Calculated properties

## BaSrHgAs2 [No. 156]
PET-OMAD-S (machine-learned potential) results
volume: 29.8 Å³ per atom

## HfTi2SiO8 [Pm], +1.5% uniaxial strain along [010]
MACE-MPA-0+D3(BJ) (machine-learned potential) results
energy relative to the unstrained cell: 2.268 meV/atom
uniaxial stress, positive in tension: 4.688 GPa

## 1T-PtTe2
PBE+D3(BJ) results
density of states at the Fermi level: 0.453 states/eV per atom
mean Fermi velocity: 5.591 10⁵ m/s

## Ga3AsSb2 [No. 119]
MACE-MPA-0 (machine-learned potential) results
volume: 27.7 Å³ per atom

## HfZrCN [No. 156]
DFT-PBEsol results
remark: doubtful: it includes the strain energy of another functional's geometry
formation energy: -1.46 eV per atom

## Zn3PSb [Pmm2], -2.4% biaxial strain in the (001) plane
DFT-PBEsol results
calculated band gap: 0.00 eV

## GaScAl2O6 [I-42m]
DFT-PBEsol results
formation energy: -2.63 eV per atom

## SnSi4C5 [No. 156], -1% uniaxial strain along [0001]
HSE06@PBE results
calculated band gap: 1.92 eV

## 1T-TaSe2
r2SCAN+rVV10 results
density of states within about 0.2 eV of the Fermi level: 0.516 states/eV per atom
mean Fermi velocity: 5.234 10⁵ m/s

## InAlSb2 [No. 156]
DFT-PBEsol results
calculated smallest direct gap: 0.409 eV

## wurtzite CdSe [P63mc], +1% uniaxial strain along [0001]
rev-vdW-DF2 results
calculated band gap: 0.38 eV
experiment: unstrained CdSe (hexagonal, P63mc): band gap = 1.7 eV

## B3Bi3N8 [No. 174]
PET-OMAD-S (machine-learned potential) results
lowest optical phonon at the zone centre (negative if imaginary): -274.3 cm⁻¹

## Si5C3Ge2 [No. 119], -0.8% biaxial strain in the (001) plane
DFT-PBEsol results
volume: 13.7 Å³ per atom

## KNbO3 [Amm2]
DFT-PBE results
calculated band gap: 1.93 eV

## Ba2VNbO6 [No. 123], -0.75% uniaxial strain along [001]
DFT-PBEsol results
lattice constant a: 4.025 Å
lattice constant c: 7.967 Å
density: 6.620 g/cm³
mean distance to the nearest neighbour: 2.151 Å
shortest distance from V to its first shell of neighbours: 2.002 Å
longest distance from V to its first shell of neighbours: 2.012 Å

## BaSr2Ti3O9 [No. 65], -1% biaxial strain in the (001) plane
DFT-PBEsol results
lattice constant a: 5.503 Å
lattice constant b: 16.48 Å
lattice constant c: 3.951 Å
density: 5.561 g/cm³
mean distance to the nearest neighbour: 2.101 Å
shortest distance from Ba to its first shell of neighbours: 2.751 Å